Simulation summary

| Crystal | Case | Theory | Remark | Quadrupole coupling C_Q of ¹⁷O [MHz] |
|---|---|---|---|---|
| amorphous InGaZnO4 | O atom (bonded to 2 Ga and 1 Zn; 3.03 Å from the defect) at an O vacancy holding one H (charge -1; as H on metal; the missing O was bonded to 1 Ga and 2 Zn; nearest metals Ga at 1.8 Å, Zn at 2.1 Å, In at 2.5 Å, Zn at 3.0 Å and Zn at 3.4 Å) | HSE06 on r²SCAN geometries | such values missed their lab check; a learned potential made the glass; metals trap two of the electrons, and in HSE06 such forms are almost never as stable as charge +1; includes a lasting rearrangement of the glass | 5.57 |